r2SCAN+rVV10 predicts that GeLa3Te2 (Immm) has a La-5d N(E_F) per eV per La atom of 0.53, a La-4f N(E_F) per eV per La atom of 0.083, a Ge-4s N(E_F) per eV per Ge atom of 0.002, a Ge-4p N(E_F) per eV per Ge atom of 0.13, a Te-5s N(E_F) per eV per Te atom of 0.002 and a Te-5p N(E_F) per eV per Te atom of 0.054.